* Ti [P63/mmc], Cr on Ti's site at the top of the slip by 1/3[-12-10] on (10-10): PBEsol on r2SCAN geometries (remark: not checked against measurements; this method finds another magnetic state) segregation energy (on the site nearest the fault plane, negative if bound) -0.051 eV
* Re [P63/mmc], interstitial H at the I2 stacking fault on (0001): PBEsol on r2SCAN geometries (remark: not checked against measurements) segregation energy (on the lowest site in the fault, negative if bound) 0.120 eV, segregation energy (on the lowest site near the fault, negative if bound) 0.065 eV
* Al-terminated NiAl(100) surface with one Al atom at 2.9 Å depth replaced by Nb: rev-vdW-DF2 (remark: this method missed its lab check on pure metals) segregation energy (from the like site 5.7 Å deep, negative if this site is favored) -0.22 eV
* BAs [F-43m], interstitial Cu at the coherent twin boundary on (111), a rotation twin, charge +1: PBEsol on rescaled r2SCAN geometries (VASP) (remark: not checked against measurements; uncertain by about 0.005 eV from the potential step across the fault) segregation energy (on the lowest site in the fault, negative if bound, from the side of the polar fault on which the guest's energy is lower) 0.007 eV, segregation energy (on the lowest site near the fault, negative if bound, from the side of the polar fault on which the guest's energy is lower) -0.008 eV
* IrAl [Pm-3m], Cr on Al's site at the antiphase boundary on (110), with a shift of 1/2[1-11], after sliding sideways from the ideal structure: RPBE on r2SCAN geometries (remark: not checked against measurements) segregation energy (on the site nearest the fault plane, negative if bound) 0.122 eV, segregation energy (on the lowest site near the fault, negative if bound) -0.065 eV